Computed values

According to SevenNet-l3i5+D3(BJ) (machine-learned potential), Xe (Im-3m) has an E − E_fcc of 8.24 meV per atom.